With r²SCAN, we obtain for an In atom (bonded to 5 O; to 6 O without the defect; 2.44 Å from the defect) at an O vacancy holding two H (charge 0; as two H on metals; the missing O was bonded to 3 In and 1 Zn; nearest metals In at 2.0 Å, In at 2.1 Å, In at 2.4 Å, Zn at 2.7 Å and In at 3.3 Å) in amorphous indium-zinc oxide (2:1 In:Zn) (remark: not checked against measurements; a learned potential made the glass; with the core hole its sign may differ) an initial-state In 1s core-level shift (CLS) from the mean In binding energy in the defect-free film of -0.08 eV and an In 1s BE shift (initial state only, same atom, defective minus pristine) of 0.09 eV.